DFT results

compound & space group & theory & electron effective mass at 24° from the normal to the ac plane [m_0] & electron effective mass m$_{e}$* at 22° from c [m_0] & electron effective mass at 2° from the normal to the bc plane [m_0] \\
\hline
triclinic Lu$_{4}$Hf$_{3}$O$_{12}$ & P$\bar{1}$, #2 & r²SCAN & 1.0 & 1.1 & 5.0 \\